Calculated properties

vdW-DF-cx predicts that orthorhombic Hf1 Pd1 Ti1 (Pnma, orthorhombic) (remark: doubtful: it includes the strain energy of another functional's geometry) has an E_f of -0.38 eV atom⁻¹. PET-OMat-S+D3(BJ) (machine-learned potential) gives NaAgGa2Te4 (I-42m) an E_f of -0.32 eV atom⁻¹. In the lab, SnO2 (P42/mnm) shows a formation enthalpy of -577.6 kJ/mol (tetragonal, 298.15 K). WC gives cassiterite (SnO2) (remark: doubtful: it includes the strain energy of another functional's geometry) an E_f of -1.75 eV atom⁻¹. PET-MAD-S 1.6 (machine-learned potential) predicts that hexagonal As1 Na3 Sb2 Sr3 (P-62m, hexagonal) has an E_f of -1.05 eV atom⁻¹. AM05 gives Pd3PtSi4 (Pm) (remark: doubtful: it includes the strain energy of another functional's geometry) an E_f of -0.67 eV atom⁻¹. DFT (PBEsol) predicts that LaYCu2O4 (P-3m1) has an E_f of -2.33 eV atom⁻¹. DFT (PBEsol) gives monoclinic Cu4 S5 Se1 Si2 (Cm, monoclinic) an E_f of -0.46 eV atom⁻¹. hybrid DFT (HSE06) predicts that AlGaSeSTe (Cc) has an E_f of -0.79 eV atom⁻¹. DFT (LDA) gives monoclinic Al1 Ga2 P3 (C2, monoclinic) (remark: doubtful: it includes the strain energy of another functional's geometry) an E_f of -0.46 eV atom⁻¹. BEEF-vdW gives tetragonal Ge2 Mo3 Si4 (I4/mmm, tetragonal) (remark: doubtful: it includes the strain energy of another functional's geometry) an E_f of -0.32 eV atom⁻¹. r2SCAN+D3(BJ) gives monoclinic Se4 Sn1 V1 (C2/m, monoclinic) an E_f of -0.60 eV atom⁻¹. optB86b-vdW predicts that orthorhombic Cd2 Ge4 Mn3 Re3 (Cmmm, orthorhombic) (remark: doubtful: it includes the strain energy of another functional's geometry) has an E_f of 0.26 eV atom⁻¹. DFT (r2SCAN) predicts that VZrCN (R-3m) has an E_f of -1.11 eV atom⁻¹. DFT (LDA) gives NbWCl8 (C2) (remark: doubtful: it includes the strain energy of another functional's geometry) an E_f of -1.32 eV atom⁻¹. DFT (LDA) predicts that a sheet of AgPbI3 (Cmc21) (1 layer) (remark: doubtful: it includes the strain energy of another functional's geometry) has an E_f of -0.71 eV atom⁻¹. DFT (PBEsol) gives tetragonal Ir2 Ni1 Sc3 (P4/mmm, tetragonal) an E_f of -0.85 eV atom⁻¹. hybrid DFT (HSE06) gives RuNi4Ga5 (P4/mmm) (remark: doubtful: it includes the strain energy of another functional's geometry) an E_f of -0.46 eV atom⁻¹. PET-MAD-S 1.6 (machine-learned potential) predicts that Ag3Zn2F8 (C2/m) has an E_f of -1.78 eV atom⁻¹. DFT (LDA) gives orthorhombic Cu1 Te1 Y2 (Cmcm, orthorhombic) (remark: doubtful: it includes the strain energy of another functional's geometry) an E_f of -0.79 eV atom⁻¹. r2SCAN+D3(BJ)-ATM predicts that post-perovskite CaSnO3 has an E_f of -2.52 eV atom⁻¹. PET-OMat-S (machine-learned potential) gives trigonal Cu1 Ga4 (P3_121, trigonal) an E_f of -0.02 eV atom⁻¹. vdW-DF3-opt2 gives orthorhombic Nb1 Ru2 Ta3 (Amm2, orthorhombic) an E_f of -0.25 eV atom⁻¹. BEEF-vdW gives monoclinic Cu2 Fe1 Sc8 (C2/m, monoclinic) (remark: doubtful: it includes the strain energy of another functional's geometry) an E_f of -0.14 eV atom⁻¹. DFT (PBEsol) gives MnRuIn2Sn2 (P4212) an E_f of -0.07 eV atom⁻¹.